Mg2TiTa2N6 [C2/m] by r²SCAN+SOC -> spin splitting ΔEVB 0.00 meV, linear spin-splitting coefficient for holes 0.00 eV Å, magnitude of the conduction-band spin splitting 0.00 meV, CB spin-splitting coefficient α 0.00 eV Å
CH3KN2O [Pbca] by r²SCAN+SOC -> spin splitting ΔEVB 0.00 meV, linear spin-splitting coefficient for holes 0.00 eV Å, magnitude of the conduction-band spin splitting 0.00 meV, CB spin-splitting coefficient α 0.00 eV Å
CuInSe2 [I-42m] by r²SCAN+SOC -> spin splitting ΔEVB 18 meV, magnitude of the conduction-band spin splitting 0.00 meV, CB spin-splitting coefficient α 0.10 eV Å
C17H14Cl2O4 [P-1] by r²SCAN+SOC -> spin splitting ΔEVB 0.00 meV, linear spin-splitting coefficient for holes 0.00 eV Å, magnitude of the conduction-band spin splitting 0.00 meV, CB spin-splitting coefficient α 0.00 eV Å
C12H34B12N4 [P-1] by r²SCAN+SOC -> spin splitting ΔEVB 0.00 meV, linear spin-splitting coefficient for holes 0.00 eV Å, magnitude of the conduction-band spin splitting 0.00 meV, CB spin-splitting coefficient α 0.00 eV Å
CsGaUO2(PO4)2 [P-1] by r²SCAN+SOC -> spin splitting ΔEVB 0.00 meV, linear spin-splitting coefficient for holes 0.00 eV Å, magnitude of the conduction-band spin splitting 0.00 meV, CB spin-splitting coefficient α 0.00 eV Å
C10H10F6N2Ti [Ibam] by r²SCAN+SOC -> spin splitting ΔEVB 0.00 meV, linear spin-splitting coefficient for holes 0.00 eV Å, magnitude of the conduction-band spin splitting 0.00 meV, CB spin-splitting coefficient α 0.00 eV Å
ZrGeF6 [Cmme] by r²SCAN+SOC -> spin splitting ΔEVB 0.00 meV, linear spin-splitting coefficient for holes 0.00 eV Å, magnitude of the conduction-band spin splitting 0.00 meV, CB spin-splitting coefficient α 0.00 eV Å